First-principles data

SrPbTi2O6 [I-42m], +0.75% biaxial strain in the (110) plane by DFT-PBE => strain perpendicular to the (110) plane -0.563 %
tetragonal Ba1 Hf2 O6 Sr1 [No. 123], +1.5% (110) biaxial strain by DFT-PBEsol => strain perpendicular to the (110) plane -0.997 %
HfSnSi2O8 [I-4m2], +3% biaxial strain in the (110) plane by DFT-PBE => strain perpendicular to the (110) plane -3.451 %
tetragonal O4 Ti1 V1 [No. 119], -1% (110) biaxial strain by DFT-PBEsol => strain perpendicular to the (110) plane 1.039 %
stannite Cu2CdGeSe4 [I-42m], -0.75% biaxial strain in the (110) plane by DFT-r2SCAN => strain perpendicular to the (110) plane 0.618 %
tetragonal Ba2 O6 Ti1 Zr1 [No. 123], +2% (110) biaxial strain by DFT-PBE => strain perpendicular to the (110) plane -1.194 %
LuBa2Cu3O6 [P4/mmm], +2% biaxial strain in the (110) plane by DFT-r2SCAN => strain perpendicular to the (110) plane -1.030 %
RuNiCu3 [I4mm], -0.8% biaxial strain in the (110) plane by DFT-r2SCAN => strain perpendicular to the (110) plane 1.015 %